Compound & Symmetry & System & Functional & Remark & Substitution energy [eV] \\
\hline
Pb8S6SeTe & P2/m & Sn substituting for Pb (site 3 of 4), 1 in 16 & MACE-MPA-0 (machine-learned potential) & - & 0.30 \\
ordered Sc$_{1.5}$In$_{0.5}$N & P6$_3$/mmc & arsenic incorporated on the nitrogen sublattice, site fraction 1/12 & DFT-r2SCAN & - & 3.24 \\
LaPt$_2$PdSi$_2$ & C2/m & aluminum incorporated on the platinum sublattice, site fraction 1/8 & DFT-HSE06 & - & 1.57 \\
Hf$_3$Zr$_3$NbN$_7$ & Cm & oxygen incorporated on the nitrogen sublattice (site 5 of 7), site fraction 1/21 & DFT-PBEsol & - & -0.97 \\
A15 Ta3Au & Pm-3n & Be substituting for Au, 1 in 8 & DFT-PBEsol & - & 0.34 \\
akimotoite (MgSiO3) & R-3 & Re substituting for Si, 1 in 8 & DFT-PBEsol & - & 6.02 \\
Sc$_4$PSe$_2$S & P2/m & tellurium incorporated on the sulfur sublattice, site fraction 1/4 & MACE-MPA-0 (machine-learned potential) & - & 1.93 \\
MgY$_2$HfO$_6$ & P2$_1$/c & phosphorus incorporated on the oxygen sublattice (site 3 of 3), site fraction 1/24 & DFT-r2SCAN & doubtful: two programs disagree under PBEsol & 8.11 \\